Simulation summary

[r²SCAN+U] NiAu₂F₈ in P2₁/c, (011) surface plane, F-terminated, with F, Au, F and F beneath: surface energy γ = 0.32 J/m^2
[DFT (r2SCAN)] CaGa₄ in C2/m, (110) surface plane, terminated by a half-occupied layer of Ca, with Ga beneath: surface energy γ = 0.73 J/m^2
[DFT (r2SCAN)] BaZn₂F₆ in P3̄1m, (101̄1) surface plane, F-terminated, with F and Zn beneath: surface energy γ = 0.45 J/m^2
[DFT (r2SCAN)] CaGa₄O₇ in C2/c, (100) surface plane, O-terminated, with Ga beneath: surface energy γ = 1.30 J/m^2
[DFT (r2SCAN)] 2H-CuInO₂ in P6₃/mmc, (101̄0) surface plane, CuO₂-terminated, with 2 In beneath: surface energy γ = 0.85 J/m^2
[r²SCAN+rVV10] Ba₂GaSnAs in P2₁/m, (100) surface plane, As-terminated, with Ba beneath: surface energy γ = 0.39 J/m^2
[r²SCAN+rVV10] SrCd₂As₂ in P3̄m1, (0001) surface plane, Cd-terminated, with As beneath: surface energy γ = 0.66 J/m^2
[r²SCAN+rVV10] Pd(SO₄)₂ in C2/m, (100) surface plane, O-terminated, with S, O and 2 O beneath: surface energy γ = 0.16 J/m^2
[DFT (r2SCAN)] CaC₂O₄ in Pmna, (001) surface plane, CaO-terminated, with 2 O beneath: surface energy γ = 0.45 J/m^2
[DFT (r2SCAN)] TaNbC₂ in R3̄m, (0001) surface plane, terminated by a half-occupied layer of Nb, with C beneath: surface energy γ = 3.45 J/m^2
[DFT (r2SCAN)] ZnSnF₆ in R3̄, (101̄4) surface plane, terminated by a half-occupied layer of F, with a half-occupied layer of F and ZnSnF₂ beneath: surface energy γ = 0.71 J/m^2
[DFT (r2SCAN)] FeCoSn₄ in I422, (100) surface plane, terminated by 2 Sn, with FeCo beneath: surface energy γ = 0.76 J/m^2
[r²SCAN+rVV10] CrNbSe5 in P21/m, (101) surface, ending in Se over Se, Se and Se: surface energy γ = 0.34 J/m^2
[DFT (r2SCAN)] Li₁₆Ta₂ON₈ in R3̄, (0001) surface plane, terminated by 3 Li, with 3 N beneath: surface energy γ = 0.65 J/m^2
[DFT (r2SCAN)] ZnGeN2 in P21/c, (010) surface, ending in ZnGeN2 over ZnGeN2: surface energy γ = 1.48 J/m^2
[DFT (r2SCAN)] Tb2CoGa8 in P4/mmm, (113) surface, ending in 2 Ga over TbGa: surface energy γ = 1.14 J/m^2